Crystal  Space group  Method  Remark  E_onset (direct absorption, α = 1/μm) [eV]  Calculated energy difference ΔE (absorption onset minus band gap) [eV]  E_onset (direct absorption, α = 10/μm) [eV]  Absorption coefficient at 589 nm from direct transitions [per μm]  Theoretical maximum power conversion efficiency of a 0.5 μm thick solar cell from direct absorption [%]
monoclinic CaGa₂O₆Si  C2/c, #15  r2SCAN shifted to the HSE06 gap  -  5.24  0.28  6.34  0.00  0.0
triclinic C₉H₁₄N₃O₁₀S₃Sm  P-1, #2  r2SCAN+rVV10 shifted to the HSE06 gap  4f levels left out  4.50  0.03  4.50  0.00  0.0